Simulation summary

Compound, System, Theory, Remark, Result
Σ67 (776)[1-10] symmetric tilt grain boundary in bcc Ta, -, PBEsol + Landauer transport, the same calculation in r2SCAN missed its lab check; may depend on the cell's size, area-specific resistance 0.835 fΩ m²; electron reflection coefficient R (mean) 59.6 %; area-normalized Landauer conductance 0.7144 ×10¹⁵ S/m²
clean (111) facet of Cu, "reaction HfCp(NMe2)3 → C11H22HfN3* + H* (by C-H scission; HfCp(NMe2)3 = (cyclopentadienyl)tris(dimethylamido)hafnium) at a full inhibitor layer of pyridine (bound by pyridine → C5H4N* + ½ H2; 4.7 per nm²), A = 1.48 nm², P = 10 Pa", transition-state theory on rev-vdW-DF2//r2SCAN+rVV10, "not checked against measurements; the inhibitors move aside, over an unknown barrier; with estimated vibrations", Arrhenius activation energy of the surface reaction starting from the adsorbed state at 250 °C 2.65 eV; log10[k(250 °C)/s⁻¹] for the adsorbed precursor state reacting -12.8; log10 of the reaction probability at 250 °C -27.7
a-SiCN:H with 39 at.% H (modeled as Si36N22C28H54), "reaction Si-C + HF → Si-F + H-C of one molecule with one Si-C bond, attack at Si with 1 N and 3 C nearest neighbors, breaking a typical 1.91 Å bond to C, which has 4 Si neighbors and bond angles of 99°, 102° and 108° with that bond", rev-vdW-DF2 on r2SCAN+rVV10 geometries, the same calculation in r2SCAN+rVV10 missed its lab check on reaction energies; the glass is a bond-switching model, overall reaction energy from the free gas molecule and guest-free glass to the product (negative if downhill) -0.37 eV
T-phase (P42/nmc) HfO2 (100) film with 8 layers of metal ions and vacuum on both sides, "hkl in the 3.6 × 3.6 × 5.2 Å cell setting, 1 HF/37 Å² adsorbed on each face", r2SCAN+rVV10, not checked against measurements; it may have no barrier to the lower form; only metastable, "mean cation Bader charge Q_B in cation layer 1 from the surface, averaged over the upper and lower faces 2.64 e; mean cation Bader charge Q_B in cation layer 2 from the surface, averaged over the upper and lower faces 2.67 e; mean cation Bader charge Q_B in cation layer 3 from the surface, averaged over the upper and lower faces 2.67 e; mean cation Bader charge Q_B in cation layer 4 from the surface, averaged over the upper and lower faces 2.67 e"